With rev-vdW-DF2, we obtain for Al(CH3) adsorbed on Mo(321) a shortest interfacial Al–Mo bond, adsorbate Al to surface Mo of 2.62 Å, a shortest interfacial C–Mo bond, adsorbate C to surface Mo of 2.59 Å, an intramolecular Al–C bond length of the adsorbed species of 2.05 Å and a r_max(C–H), adsorbate-internal bonds of 1.12 Å. Calculations on the gas-phase dissociative ionization e⁻ + GaMe2(PH3) → GaMe2⁺ + PH3 + 2 e⁻ with B2GP-PLYP-D3(BJ)//ωB97X-D3(BJ) (remark: not checked against measurements) yield a 0 K thermochemical limit for the reaction of 6.19 eV. With r2SCAN ΔSCF on r2SCAN+rVV10 geometries, we obtain for a surface Al atom (bonded to 4 O, and to C of the adsorbate; 1.7 Å below the adsorbate-free surface's top heavy atom) beside intact adsorbed 1,3-dimethylimidazol-2-ylidene on amorphous Al2O3 with 7.2 OH per nm² (coverage 0.90 per nm²) (remark: one small patch, and a learned potential made the glass; the surface is metastable, as it has a lower form) a XPS chemical shift of Al 2p3/2 from the substrate component of 0.38 eV, an Al 2p3/2 initial-state shift vs. the substrate line of 0.41 eV and a final-state (screening) contribution to the Al 2p3/2 binding energy shift from the substrate line of -0.03 eV. Calculations on an O atom (bonded to 1 In, 1 Ga and 1 Zn; 2.74 Å from the defect) at an O vacancy (charge +2; the missing O was bonded to 1 In and 2 Ga; nearest metals In at 2.1 Å, Ga at 2.6 Å, Ga at 2.7 Å, Ga at 2.8 Å and Zn at 3.0 Å) in InGaZnO4 in the amorphous state with HSE06 on r2SCAN geometries (remark: such values missed their lab check; a learned potential made the glass; includes a lasting rearrangement of the glass) yield an electric quadrupole coupling constant C_Q of the O-17 nucleus of 6.16 MHz. Calculations on an O atom (bonded to 3 In and 1 Zn; 3.63 Å from the defect) at interstitial H (charge +1; as a hydroxyl; nearest metals Zn at 2.3 Å, Zn at 2.5 Å, In at 2.7 Å, Zn at 2.7 Å and In at 2.9 Å) in amorphous In-Zn oxide (In:Zn = 1:1) with r2SCAN (remark: such values missed their lab check; a learned potential made the glass; includes a lasting rearrangement of the glass) yield an electric quadrupole coupling constant C_Q of the O-17 nucleus of 2.52 MHz and a quadrupolar asymmetry parameter η_Q of 0.72. With TASK, we obtain for hydrogen interstitial close to the amorphous HfO2/amorphous In2O3 interface (site in a-In2O3 at 1.7 Å from interface no. 2, bound to 1 O in the +1 state and to 2 In in the -1 state) (remark: one site in one model; one charge is only metastable; the same calculation in HSE06 missed its lab check) a defect level (+1/-1) above E_V of a-In2O3 of 3.16 eV. Calculations on an In atom (bonded to 5 O at 2.03 to 2.38 Å) in amorphous In-Ga-Zn oxide (In:Ga:Zn = 3:1:1) (defect-free, quenched sample 1) with r2SCAN (remark: such values missed their lab check, which had only other elements; a learned potential made the glass; the sign means little, as η is near 1) yield a QCC C_Q for In-115 of -109 MHz and a quadrupolar asymmetry parameter η_Q of 0.99. With optB88-vdW//rev-vdW-DF2, we obtain for SiCl3N(CH3)2 adsorbed on Si-terminated PtSi(011) (axes b < a < c) (remark: the same calculation in rev-vdW-DF2 missed its lab check) an adsorption energy, with more negative values meaning stronger binding of -0.99 eV and an E_f vs. CH4(g), NH3(g), SiH4(g), HCl(g) and H2(g) of -2.21 eV.